With HSE12s, we obtain for TiAl3-type TaPd$_{3}$ a near-Fermi-level density of states (DOS, window half-width ≈ 0.4 eV) of 0.290 states/eV per atom.
Calculations on Ca substituting for Sr in SrMg2Pd [Cmcm] (1 in 8) with HSE06 yield a near-Fermi-level density of states (DOS, window half-width ≈ 0.4 eV) of 0.464 states/eV per atom.